r2SCAN run on Ge2Te3(001) surface in C2/m finished: valence band maximum below the vacuum level = 5.56 eV
r2SCAN run on LiSrVF6(10-10) surface in P-31c finished: valence band maximum below the vacuum level = 4.90 eV
r2SCAN+rVV10 run on CaAl2SnAs4(110) surface in I-42m finished: valence band maximum below the vacuum level = 5.18 eV
r2SCAN run on Cd2SeS(11-20) surface in P3m1 finished: valence band maximum below the vacuum level = 6.09 eV
r2SCAN run on PbFCl-type LaSeF(001) surface in P4/nmm finished: valence band maximum below the vacuum level = 6.41 eV
r2SCAN run on Sr6BiAl(BO3)6(3-2-12) surface in R-3 finished: valence band maximum below the vacuum level = 5.27 eV
r2SCAN run on CdP4(100) surface in P2_1/c finished: valence band maximum below the vacuum level = 4.11 eV
r2SCAN+rVV10 run on Ba2ZnAs2 in Ibam, (010) surface finished: valence band maximum below the vacuum level = 2.77 eV